* CePt (Cmcm), (110) surface, ending in Ce over Pt: r2SCAN outer atoms move out from slab middle (Ce) -0.13 Å
* HoZn3 (#62), (001) surface plane, Ho termination above Zn: r2SCAN outer atoms move out from slab middle (Ho) -0.09 Å
* Sc2AsSe (#194), (0001) surface plane, a half-occupied layer of Se termination above Sc: r2SCAN outer atoms move out from slab middle (Se) -0.10 Å
* Ag2CrO2(PO4) (#12), (20-1) surface plane, 2 Ag termination above O: r2SCAN outer atoms move out from slab middle (Ag) -0.76 Å
* MnPd5S (P4/mmm), (101) surface, ending in half a plane of Pd over Pd and Pd: r2SCAN outer atoms move out from slab middle (Pd) -0.25 Å
* NaCl-type thulium arsenide, (110) surface plane, TmAs termination above TmAs: r2SCAN outer atoms move out from slab middle (Tm) -0.21 Å, outer atoms move out from slab middle (As) 0.09 Å
* Zn5Al3 (Cmmm), (010) surface, ending in half a plane of Zn2Al2 over Zn3Al: r2SCAN outer atoms move out from slab middle (Zn) -0.27 Å, outer atoms move out from slab middle (Al) -0.16 Å
* InAsO4·H2O (#2), (010) surface plane, O termination above H: r2SCAN outer atoms move out from slab middle (O) 0.03 Å
* V2CP MAX phase, (0001) surface plane, a half-occupied layer of P termination above V: r2SCAN outer atoms move out from slab middle (P) 0.01 Å
* AgAl3As2Se2 (#115), (001) surface plane, a half-occupied layer of Ag termination above Se: r2SCAN outer atoms move out from slab middle (Ag) -1.22 Å
* Ca2Mn3O8 (#12), (100) surface plane, Ca termination above 4 O: r2SCAN+U outer atoms move out from slab middle (Ca) -0.37 Å
* Rh3ZnIn3 (#166), (01-12) surface plane, a half-occupied layer of RhZnIn termination above Rh2In2: r2SCAN outer atoms move out from slab middle (Rh) -0.29 Å, outer atoms move out from slab middle (Zn) -0.41 Å, outer atoms move out from slab middle (In) 0.08 Å